First-principles data

Ti3VO8 (Cm) by r²SCAN (remark: doubtful: it includes the strain energy of another functional's geometry) => formation energy from the elements -3.13 eV atom⁻¹
3R-NbS2, two-dimensional structure, layer number N = 1 by optB88-vdW => formation energy from the elements -1.20 eV atom⁻¹
Mg2CdCl6 (P-31m) by PBEsol+D3(BJ) => formation energy from the elements -1.73 eV atom⁻¹
Pt2S3Se5Sn2, two-dimensional structure by GGA-PBEsol (remark: doubtful: it includes the strain energy of another functional's geometry) => formation energy from the elements -0.37 eV atom⁻¹
S4SeZn5 (R3m) by optB88-vdW (remark: doubtful: it includes the strain energy of another functional's geometry) => formation energy from the elements -0.91 eV atom⁻¹
WSnSe4 (Imma) by LAK (remark: doubtful: it includes the strain energy of another functional's geometry) => formation energy from the elements -0.23 eV atom⁻¹
PbSiO3 (Cm) by SevenNet-l3i5 (machine-learned potential) => formation energy from the elements -1.83 eV atom⁻¹ [expt.: PbSiO3 (alamosite, P2/c): formation enthalpy -1144.9 kJ/mol, or -2.3732 eV/atom (298.15 K)]
Ge2S4Sc2Se (P3m1) by PET-OMat-S (machine-learned potential) (remark: doubtful: it includes the strain energy of another functional's geometry) => formation energy from the elements -1.06 eV atom⁻¹
S4Se2Sn3 (P-3m1) by PBE+D3(BJ) => formation energy from the elements -0.47 eV atom⁻¹
Ir3Ru7 (P3m1) by GGA-PBE (remark: doubtful: it includes the strain energy of another functional's geometry) => formation energy from the elements -0.01 eV atom⁻¹
Al4Li9 (P-1) by PET-MAD-S 1.6 (machine-learned potential) => formation energy from the elements -0.17 eV atom⁻¹
Ga2In6STe7 (Amm2) by GGA-PBE => formation energy from the elements -0.31 eV atom⁻¹